Calculated properties

Task: estimate the HSE06-D3(BJ)//r²SCAN+rVV10 result for the reaction O-H* + InEt3 → O-InEt2* + C2H6 (first ligand exchange) on α-cristobalite SiO2(101) with 4.9 single silanols per nm² (1.63 nm² cell).
Answer: calculated initial band gap Eg of the thin slab with its surface states 7.75 eV, energy of the slab's highest occupied state with respect to vacuum prior to reaction -9.19 eV, vacuum-aligned lowest empty level of the slab before the surface reaction -1.44 eV, calculated band gap Eg of the thin slab with surface states at the transition-state geometry 4.95 eV, calculated energy gap of the reacted thin slab including surface states once any gaseous product has left 5.26 eV and vacuum-referenced highest occupied level of the reacted slab once any volatile product has desorbed -6.46 eV